DFT results

DFT (r2SCAN) predicts that a Ga atom (bonded to 4 O; 2.60 Å from the defect) at an O vacancy (charge +2; the missing O was bonded to 2 Ga and 2 Zn; nearest metals Zn at 2.1 Å, Ga at 2.5 Å, Ga at 2.6 Å, Ga at 2.6 Å and Zn at 2.7 Å) in amorphous Ga-Zn oxide (Ga:Zn = 1:2) (remark: not checked against measurements; a learned potential made the glass; without the cell's charged background, about 0.2 eV higher per unit of positive charge; with the core hole its sign may differ) has an initial-state Ga 1s binding energy relative to the average for gallium in the defect-free film of -0.36 eV and an initial-state contribution to the Ga 1s binding energy shift, referenced to the same atom with no defect present of -0.25 eV.
DFT (r2SCAN) predicts that a Zn atom (bonded to 4 O; 2.50 Å from the defect) at interstitial H (charge +1; as a hydroxyl; nearest metals Zn at 2.5 Å, Zn at 2.5 Å, Ga at 2.5 Å, In at 2.7 Å and In at 3.2 Å) in amorphous In-Ga-Zn oxide (In:Ga:Zn = 2:1:2) (remark: such values missed their lab check; a learned potential made the glass) has a ⁶⁷Zn quadrupolar coupling constant C_Q of 19.0 MHz and a quadrupolar asymmetry parameter ηQ of 0.30.
ωB97M-V//r2SCAN+rVV10 predicts that the reaction O-SnBr3* + H2O → O-SnBr2(OH)* + HBr (co-reactant's ligand exchange; following O-H* + SnBr4 → O-SnBr3* + HBr; the grafted Sn is bonded to one O and two OH of the surface) on β-Ga2O3(010), hydroxylated, terminal OH 5.8 nm⁻², bridging OH 5.8 nm⁻² (periodic surface cell, 1.37 nm²) (remark: r2SCAN+rVV10 missed its lab check on barriers; a higher saddle may lie on the way; a lower path may exist; the barrier may be largely the molecule's release from another site; the products lie above the transition state; the saddle covers only part of the step) has an energy barrier measured from the adsorbed state of 1.28 eV, a ΔETS with reactants at infinite separation as reference of 0.35 eV and an overall kinetic barrier for reaction and desorption (largest cumulative climb between any state and a later one) of 1.72 eV.
HSE06//r2SCAN+rVV10 gives the removal of one surface atom as H2O(g) on amorphous Al2O3 with 9.9 HBr nm⁻² adsorbed on the clean surface (1.11 nm^2 surface supercell) (remark: not checked against measurements; a rebuilt layer, which a real surface needn't reach; an upper bound; one patch of a glass that a learned potential made) a ΔE_rem (minimum over sites found, any ligands supplied by the surface) of 1.71 eV.
RPBE//rev-vdW-DF2 gives the reaction SiH3CH2CHCH2* → SiH2CH2CHCH2* + H* on Co/Si-terminated CoSi2(110) (remark: not checked against measurements) an energy of reaction with all species adsorbed separately of -0.47 eV.
r2SCAN+rVV10 gives iPrOH adsorbed on bare In0.5Ga0.5As(110) (associative (non-dissociative) adsorption at 0.69 nm⁻²) (remark: the alloy is an ordered stand-in) a q_ads (Bader, net) of 0.00 e and a vacuum level shift ΔE_vac due to adsorption of -0.60 eV.
r2SCAN molecular dynamics gives the Te recoil in Sb2Te3 (tetradymite, 3 Sb neighbours, 140 atoms, 0 K, r2SCAN+rVV10 lattice, kick direction [0.93 -1 0.07 0.06], 19° off the nearest bond, impact parameter 1.0 Å at the Sb atom 2.8 Å downstream, one simulation after a 18.8 eV kick) an instantaneous KE of the primary recoil (t = 78.15 fs) of 3.36 eV, an instantaneous KE of the primary recoil (t = 116.8 fs) of 2.20 eV, an instantaneous KE of the primary recoil (t = 176.03 fs) of 0.30 eV, an instantaneous KE of the primary recoil (t = 263.9 fs) of 0.47 eV, an instantaneous KE of the primary recoil (t = 391.4 fs) of 0.07 eV and an instantaneous KE of the primary recoil (t = 586.4 fs) of 0.49 eV.
hybrid DFT (HSE06) gives Mo(In) in bixbyite In2O3 (Ia-3) (charge +2, spin 1/2, on the In site with 6 O at a mean 2.19 Å, about C2 symmetry, nucleus: Mo with 6 O at 1.87 to 2.19 Å, part of the defect and with the most spin) (remark: transition-metal guests' couplings missed their lab check; the orbital term is left out, and may be large) an isotropic ⁹⁵Mo hyperfine coupling a of 91.8 MHz and an anisotropic ⁹⁵Mo hyperfine constant b (A∥ = a + 2b) of 34.7 MHz.
LAK on r2SCAN geometries predicts that an O atom (bonded to 2 Ga and 1 Zn; 3.42 Å from the defect) at an O vacancy with one H 2.2 Å away (charge -1; as H on metal; the missing O was bonded to 3 Ga; the metals nearest to the vacant site are Ga at 1.6 Å, Ga at 1.6 Å, Ga at 2.5 Å, Ga at 3.2 Å and Ga at 3.3 Å) in amorphous In-Ga-Zn-O (In:Ga:Zn = 1:3:2) (remark: such values missed their lab check; a learned potential made the glass; metals trap two of the electrons, and in HSE06 such forms are almost never as stable as charge +1) has a ¹⁷O NMR quadrupolar coupling parameter C_Q of 3.62 MHz.
DFT (r2SCAN) gives an O atom (bonded to 1 In, 1 Ga and 1 Zn; to 2 In, 1 Ga and 1 Zn without the defect; 2.19 Å from the defect) at an O vacancy (charge +2; the missing O was bonded to 1 In, 1 Ga and 2 Zn; nearest metals Zn at 1.9 Å, Ga at 2.2 Å, In at 2.6 Å, Zn at 2.7 Å and Zn at 3.0 Å) in InGaZnO4 in a low-density amorphous state at 4.75 g/cm³ (remark: not checked against measurements; a learned potential made the glass; includes a lasting rearrangement of the glass; without the cell's charged background, about 0.2 eV higher per unit of positive charge; with the core hole its sign may differ) an initial-state O 1s binding energy relative to the average for oxygen in the defect-free film of -0.23 eV and an initial-state contribution to the O 1s binding energy shift, referenced to the same atom with no defect present of 0.02 eV.
r2SCAN+rVV10 predicts that SiH2I2 on a GaN(0001) slab with NH2 on three out of four top Ga atoms and NH3 on the others (associative (non-dissociative) adsorption at 0.95 nm⁻²) (remark: the slab has an unscreened polarization field) has a shortest non-bonded adsorbate I to surface H distance of 3.20 Å, a largest I-Si bond length change, adsorbed minus free molecule of 0.012 Å and a largest Si-H bond length change, adsorbed minus free molecule of 0.001 Å.
DFT (PBEsol) predicts that randomly distributed substitutional Br on W sites in cubic W (Im-3m) (concentration of 3.0 per 100 host sites) has a ρ of 19.3 g/cc and a ΔV/V0 vs. the defect-free crystal with equal site count (uncertainty ≥ 0.5 percentage points) of 0.3 %.
HSE06 on r2SCAN geometries predicts that a Ga atom (bonded to 5 O; to 4 O without the defect; 3.47 Å from the defect) at an O vacancy holding two H (charge +2; as one H on metal and a hydroxyl; the missing O was bonded to 1 Ga and 3 Zn; nearest metals Ga at 1.8 Å, Zn at 1.9 Å, Zn at 2.5 Å, Ga at 3.2 Å and Zn at 3.2 Å) in amorphous gallium-zinc oxide (1:5 Ga:Zn) (remark: such values missed their lab check; a learned potential made the glass) has a ⁷¹Ga NMR quadrupolar coupling parameter C_Q of 9.6 MHz.
r2SCAN ΔSCF gives the Cd(In)-H(i) complex in zinc-blende InP (F-43m) (charge 0, atom: P with 1 H at 1.41 Å and 3 In at 2.57 Å, 1.4 Å from the defect) (remark: such values missed their lab check, which had only other elements; one k-point can split like atoms by about 0.3 eV) a P 2p core-level binding energy shift from the defect-free crystal of 0.66 eV, an initial-state term of ΔEB(P 2p) (defective minus perfect crystal) of 0.39 eV and a ΔEB(P 2p) due to final-state effects (vs. the pristine host) of 0.27 eV.
PBEsol on HSE06 geometries predicts that the F(O)-Sc(Hf) complex in monoclinic HfO2 (P21/c) (charge -1, spin 1/2, on the O site with 3 Hf at a mean 2.08 Å, about C1 symmetry, nucleus: Hf with 7 O at 2.07 to 2.24 Å, 3.22 Å from the atom with the most spin) (remark: hardly checked against measurements for such a metal; the orbital term is left out, and may be large; the isotropic part lacks core polarization) has a Hf-177 isotropic HFCC of -10.4 MHz and an axial part (A∥ − A_iso)/2 of the ¹⁷⁷Hf hyperfine tensor of 5.28 MHz.
DFT (r2SCAN) predicts that Al-for-Ti substitutional defect at the coincidence heterointerface between C54 TiSi2(001) and Si-terminated 3C-SiC(111) (one solute atom in 0.59 nm², cells matched 3:7 at the surfaces, in-plane twist 10.7°, SiC strains 1.6% and 1%, abc setting ordered shortest to longest) (remark: not checked against measurements; an idealized interface, with no sites tried inside the SiC; includes a transfer of charge that parted faces wouldn't have) has an E_seg^surf for solute left on SiC after separation (reference: substitutional site in bulk TiSi2, negative if bound) of -2.60 eV.
DFT-LDA predicts that Y/W co-doped tetragonal HfO2 (P42/nmc) with 12.5% Y and 6.25% W on the cation sites (0 GPa, Hf26Y4W2O64 quasirandom supercell, single configuration) (remark: not checked against measurements; the tetragonal cell is distorted, and is tetragonal only on average) has a calculated energy band gap (counting any defect levels) of 3.0 eV.
r2SCAN+rVV10 on r2SCAN geometries gives one extra W atom in 7% F fluorosilicate glass (SiOF) (mean over the most stable site of each cell) (remark: not checked against measurements; the glass is a bond-switching model) a (3+/2+) CTL above the VBM of 0.46 eV, a (2+/1+) CTL above the VBM of 2.24 eV and a (1+/0) CTL above the VBM of 3.20 eV.
r2SCAN+rVV10 gives a freestanding (011)-oriented Hf0.5Zr0.5O2 thin film 8 cation layers thick, cut from the ferroelectric orthorhombic Pca2_1 phase (bare slab strained biaxially to -3%, with c as the polar axis and Hf planes alternating with Zr planes) (remark: not checked against measurements; it may have no barrier to the lower form; only metastable) a vacuum level (VL) offset of the +P face with respect to the −P face of -1.44 eV.
HSE06 on r2SCAN+rVV10 geometries predicts that layered hexagonal (held flat) Al0.75Sc0.25N with Si on 4.17% of the cation sites and C on 4.17% of the anion sites (stress-free, one quasi-random Al34Sc12Si2C2N46 cell) (remark: not checked against measurements) has an energy relative to the wurtzite-type (B4) structure of 139.3 meV per formula unit.
rev-vdW-DF2 predicts that the reaction Rh(hfac)(CO)2* → Rh(CO)2* + hfac* on Rh(111) precovered with 10.2 Si per nm² (1.57 nm² cell, hfac: hexafluoroacetylacetonate) (remark: this method missed its lab check on clean surfaces' barriers; the surface itself rearranges) has a transition-state energy relative to the adsorbed reactant of 0.23 eV.
DFT (PBEsol) predicts that a C monomer on V(110) has a shortest distance to an V atom at the transition state of the lowest-barrier hop of 1.87 Å, an elevation above the unadsorbed surface's outermost atom at the activated state of the easiest hop of -0.06 Å, a Bader charge at the transition state for the most favourable hop of -1.54 e and an adatom local spin magnetic moment, magnitude, by Hirshfeld analysis at the saddle of the minimum-barrier hop of 0.00 Bohr magnetons.
hybrid DFT (HSE06) predicts that the C(S)-Re(Mo) complex in 2H-MoS2 (P63/mmc) (2H polytype, at the measured lattice, charge +1, Cs symmetry, local vibrational mode: the 2nd highest of 3, mainly a stretch of Re-C) has a harmonic vibrational frequency of 639 cm-1.
LAK on r2SCAN geometries predicts that an O atom (bonded to 3 In and 1 Zn; 3.93 Å from the defect) at an O vacancy holding two H (charge +2; as one H on metal and a hydroxyl; the missing O was bonded to 3 In and 1 Zn; nearest metals Zn at 1.8 Å, In at 2.2 Å, In at 2.3 Å, In at 2.8 Å and In at 3.0 Å) in amorphous In-Zn oxide (In:Zn = 1:1) (remark: such values missed their lab check; a learned potential made the glass) has a ¹⁷O NMR quadrupolar coupling parameter C_Q of 2.36 MHz.
PBEsol ΔSCF on HSE06 geometries gives an O atom (bonded to 1 Ga at 1.85 Å, 1 Zn at 1.89 Å and 1 In at 2.19 Å; 3.6 Å from the defect's centre; 1.7 Å into the amorphous In3GaZn2O8 from the interface) at an In vacancy with added H (charge -2; 2.3 Å into the amorphous In3GaZn2O8 from the interface) in a stack of bilayer of a-Al2O3 on top of a-In3GaZn2O8 (remark: atoms' shifts narrowly missed their lab check; one small model of the interface; includes a wider rearrangement of the stack; atoms move off their sites) an O 1s BE shift vs. the same atom without the defect of -0.11 eV, a ΔEB^initial(O 1s) vs. the same atom without the defect of -0.03 eV and a final-state term of ΔEB(O 1s) relative to the same atom in the defect-free model of -0.08 eV.
DFT (r2SCAN) predicts that P bound to the Mo vacancy in cubic Mo3Al (Pm-3n) (11 Mo and 1 Al neighbouring P, after migration of one Al from its own sublattice to that of Mo) (remark: rough, from a coarse k-mesh) has a relaxation volume of -3.0 Å^3.
PBE0-D3(BJ)//ωB97X-D3(BJ) predicts that the gas-phase conversion of SiF2I2 to SiFI3 via protonolysis by HI with release of HF has a 298 K reaction enthalpy of 56.3 kJ mol⁻¹.
DFT (PBEsol) predicts that hexagonal Co (P63/mmc) ([0001] tensile test under a steady hydrostatic tensile preload of 2 GPa, otherwise free to deform, stress and strain zeroed after preloading) has a volume change at 1% tensile strain of 0.6 %, a volume change at 2.5% tensile strain of 1.5 %, a volume change at 5% tensile strain of 3.1 %, a volume change at 7.5% tensile strain of 4.8 % and a volume change at 10% tensile strain of 6.5 %.
transition-state theory on HSE06-D3(BJ)//r2SCAN+rVV10 gives the etch step (*N)2(*NH)SiH + HF(g) → (*N)2(*NH)SiF + H2(g) (HF replacing H) on β-Si3N4(0001) with 6.0 Si-H and 6.0 NH per nm² (1.50 nm² cell) (remark: r2SCAN+rVV10 missed its lab check on barriers) a common logarithm of the rate in s⁻¹ per empty site for crossing the barrier from the gas at 1 Torr and 25 °C of -17.9, a common logarithm of the rate in s⁻¹ per empty site for crossing the barrier from the gas at 1 Torr and 250 °C of -9.1, a common logarithm of the rate in s⁻¹ per empty site for crossing the barrier from the gas at 1 Torr and 600 °C of -4.3, a decadic logarithm of the barrier-crossing rate constant in s⁻¹ from the adsorbed state at 25 °C of -15.0, a decadic logarithm of the barrier-crossing rate constant in s⁻¹ from the adsorbed state at 250 °C of -3.2 and a decadic logarithm of the barrier-crossing rate constant in s⁻¹ from the adsorbed state at 600 °C of 3.1.
rev-vdW-DF2 gives CH3C(CH2)CH3 adsorbate on Al/Cu-terminated η2-CuAl(001) slab (axes b < c < a) (remark: this method missed its lab check on binding energies) a harmonic-oscillator adsorption free energy at 10 Pa, 200 °C of 0.18 eV, a harmonic-oscillator adsorption free energy at 10 Pa, 300 °C of 0.45 eV and a harmonic-oscillator adsorption free energy at 10 Pa, 400 °C of 0.73 eV.
ωB97X-D3(BJ) gives gaseous Hf(NMe2)3(NSi2H6)⁺ (doublet, rearranged, cation of: tris(dimethylamido)(disilylamido)hafnium) a ZPE correction of 8.254 eV.
PBEsol on HSE06 geometries gives a regular Si-Si bond with added H (charge +1; 0.1 Å into the Si from the interface; nearest its centre are Si at 1.7 Å, Si at 2.0 Å and O at 2.1 Å) in a stack of Si(001)–SiO2 interface (remark: atoms' shifts narrowly missed their lab check; one small model of the interface; the passivant doesn't stay bonded at the defect; the named bond stays whole, and another breaks) an initial-state Si 2p binding energy shift due to the defect, for a single atom 1.7 Å from the defect centre of 0.36 eV, an initial-state Si 2p binding energy shift due to the defect, for a single atom 2.0 Å from the defect centre of 0.40 eV, an initial-state O 1s binding energy shift due to the defect, for a single atom 2.1 Å from the defect centre of 0.35 eV, an initial-state O 1s binding energy shift due to the defect, for a single atom 2.2 Å from the defect centre of 0.38 eV, an initial-state Si 2p binding energy shift due to the defect, for a single atom 2.2 Å from the defect centre of 0.53 eV and an initial-state Si 2p binding energy shift due to the defect, for a single atom 2.7 Å from the defect centre of 1.00 eV.